First-principles data

transition-state theory on optB88-vdW//r2SCAN+rVV10 gives (cyclopentadienyl)tris(dimethylamido)hafnium adsorbed on a full inhibitor layer of octylphosphonic acid (bound by OctPO3H2 → PC8H18O3* + ½ H2; 5.4 per nm²) on pristine W(110) (A = 1.48 nm², P = 10 Pa) (remark: not checked against measurements; with estimated vibrations) a log10 of the fractional coverage of physisorbed or chemisorbed intact molecules in equilibrium with the gas at 250 °C, not counting reactions of -7.4.
ωB97M-V//r2SCAN+rVV10 predicts that the reaction OctPO3H2 → C8H18O3P* + H* (by O-H scission; OctPO3H2 = octylphosphonic acid) on a-HfO2 (6.7 OH/nm²) (2.39 nm² periodic slab model) (remark: r2SCAN+rVV10 missed its lab check on barriers; a lower path may exist; one patch of a glass that a learned potential made) has an activation barrier from the adsorbed state of 0.06 eV and an apparent barrier (transition state vs. separated reactants) of -2.27 eV.
transition-state theory on optB88-vdW//r2SCAN+rVV10 gives the reaction [C6H6N]* + AlHMe2 → Me* + [C6H6N]AlHMe (AlHMe2 = hydridodimethylaluminium) at a full inhibitor layer of aniline (bound by aniline → C6H6N* + ½ H2; 5.4 per nm²) on pristine Cu(111) (A = 1.48 nm², P = 10 Pa) (remark: not checked against measurements; a lower path may exist; an inhibitor lifts off the surface, over an unknown barrier; from a constrained structure, not a true saddle; includes a rearrangement of the surface; its electronic state is in doubt; the final products' energy is unknown; the top may be a constrained point on the way into the layer; with estimated vibrations) a log10 of the net rate per site in s⁻¹ at 150 °C, ignoring competing reactions of -38.3, a log10 of the net rate per site in s⁻¹ at 250 °C, ignoring competing reactions of -30.8 and a log10 of the net rate per site in s⁻¹ at 350 °C, ignoring competing reactions of -25.7.
transition-state theory on rev-vdW-DF2//r2SCAN+rVV10 gives trimethylindium adsorbed on a full inhibitor layer of aniline (bound by aniline → C6H6N* + ½ H2; 4.5 per nm²), less one molecule per cell, on clean (100)-oriented TiN surface (A = 1.78 nm², P = 10 Pa) (remark: not checked against measurements; with estimated vibrations) a log10 of the fractional coverage of physisorbed or chemisorbed intact molecules in equilibrium with the gas at 250 °C, not counting reactions of -6.5.
ωB97M-V//r2SCAN+rVV10 gives the reaction O-[C3H9Si]* + Co(iPr-amd)2 → O-Co(iPr-amd)* + [C3H9Si]iPr-amd (Co(iPr-amd)2 = bis(N,N'-diisopropylacetamidinato)cobalt) at a full inhibitor layer of (dimethylamino)trimethylsilane (bound by SiMe3(NMe2) + H* → SiC3H9* + C2H7N; 2.8 per nm²), less one molecule per cell, on a-SiO2 (4.1 OH/nm²) (1.45 nm² periodic slab model) (remark: not checked against measurements; a higher saddle may lie on the way; an unconfirmed saddle; one patch of a glass that a learned potential made; the slab has a lower form) an apparent barrier (transition state vs. separated reactants) of 2.07 eV and an activation barrier from the adsorbed state of 3.00 eV.
transition-state theory on rev-vdW-DF2//r2SCAN+rVV10 gives dimethylbis(methylcyclopentadienyl)hafnium adsorbed on a full inhibitor layer of aniline (bound by aniline → C6H6N* + ½ H2; 1.9 per nm²), less one molecule per cell, on pristine Ru(0001) (A = 1.57 nm², P = 10 Pa) (remark: not checked against measurements; with estimated vibrations) a log10 of the fractional coverage of physisorbed or chemisorbed intact molecules in equilibrium with the gas at 250 °C, not counting reactions of 0.0.